Computed values

When an extra K atom in hydrogenated amorphous silicon carbonitride (SiCN:H) with 39% H (charge +1, mean over cells) is calculated with r2SCAN (remark: the glass is a bond-switching model), the K Bader charge, transition-state configuration of migration is 0.89 e, the N↑ − N↓ at the saddle point of migration is 0 μ_B, the d_NN(K) at the migration transition state is 2.36 Å and the strain energy of the amorphous host at the migration saddle point is 0.33 eV.
We ran r2SCAN on K_i in amorphous CaMgSi2O6 (charge: +1, configurational average over supercells) (remark: a learned potential made the glass) and found that its K Bader charge, initial configuration of migration is 0.84 e, its total spin moment at the initial state (IS) of the hop is 0 μ_B, its nearest-neighbor distance of K in the initial state of migration is 2.59 Å and its host strain energy at the start of the migration path is 0.90 eV.
We ran r²SCAN+rVV10 on single K atom on free-standing ML 1H-WSe2 with an in-plane Se divacancy, both vacancies in the top face at adjacent sites (relaxed adsorption geometry, approach from above) and found that its net atomic charge of K from Bader analysis is 0.87 e, its Hirshfeld magnetic moment of K is 0.01 μ_B, its total magnetization is 1 μ_B, its shortest K–Se distance d_min is 3.45 Å and its shortest K–W distance d_min is 3.72 Å.
When one K adatom on unsupported graphene with a tri-vacancy (in its adsorbed configuration) is calculated with r²SCAN+rVV10, the net atomic charge of K from Bader analysis is 0.89 e, the Hirshfeld magnetic moment of K is 0.04 μ_B, the total magnetization is 1 μ_B and the shortest K–C distance d_min is 2.83 Å.
When an interstitial K solute atom in hydrogen-containing amorphous silicon nitride (SiN:H, 20% H) (charge: 0, configurational average over supercells) is calculated with r2SCAN (remark: the glass is a bond-switching model; charge or spin leaves the guest in some cells; the guest binds to a flaw of the glass in some cells), the K Bader charge, initial configuration of migration is 0.83 e, the total spin moment at the initial state (IS) of the hop is 1 μ_B, the nearest-neighbor distance of K in the initial state of migration is 2.58 Å and the host strain energy at the start of the migration path is 2.06 eV.
When K_i in amorphous Na2Si2O5 (charge: +1, configurational average over supercells) is calculated with r2SCAN (remark: a learned potential made the glass), the K Bader charge, initial configuration of migration is 0.87 e, the total spin moment at the initial state (IS) of the hop is 0 μ_B, the nearest-neighbor distance of K in the initial state of migration is 2.67 Å and the host strain energy at the start of the migration path is 1.17 eV.